First-principles data

Calculations on a surface Hf atom (bonded to 5 O and N, and to Cl of the adsorbate; 1.2 Å below the adsorbate-free surface's top heavy atom) beside intact adsorbed BCl3 on aminated monoclinic HfO2(001), with 3.8 bridging NH2 and 3.8 bridging OH per nm² (coverage 0.95 per nm²) with PBEsol ΔSCF on r²SCAN+rVV10 geometries (remark: its lab check passed, but had no case like this; the surface is metastable, as it has a lower form; its calibration, in a metal, may not carry over; less sure for a transition metal in a compound) yield a binding energy Eb of the hafnium 4f7/2 level with respect to the vacuum level of the surface without adsorbates (calibrated to one measured line) of 20.64 eV.